Calculated properties

The (100) surface of Cu2CdGeS4 [I-42m] (5.5 Å film) was studied in r²SCAN, where its theoretical smallest direct gap equals 0.982 eV. As measured, bulk Cu2CdGeS4 (orthorhombic, Pmn21) has a band gap of 2.05 eV. ScRbCs₂F₆ [Fm3̄m, #225] was studied in HISS+SOC, where its theoretical smallest direct gap equals 9.729 eV. Within HSE06, the (1 0 0) face of K₃OBr [P4/mbm, #127] (7.3 Å film) is found to have a theoretical smallest direct gap of 1.978 eV. Within HISS, the (1 0 0) face of HgCd₂S₂Se [Cmc2₁, #36] (6.3 Å film) is found to have a theoretical smallest direct gap of 2.723 eV.